Calculated properties

The C<sub>O</sub>–La<sub>Zr</sub> complex in m-zirconium dioxide (charge 0, spin 1/2, on the O site with 4 Zr at a mean 2.21 Å, about C1 symmetry, nucleus: Zr with 6 O at 2.02 to 2.39 Å and 1 C at 2.15 Å, 2.15 Å from the atom with the most spin) was studied in DD-PBE0 on HSE06 geometries, where its quadrupole coupling eQVzz/h of ⁹¹Zr equals -59.5 MHz and its net spin on the atom (in its Voronoi cell) equals 0.009 electrons.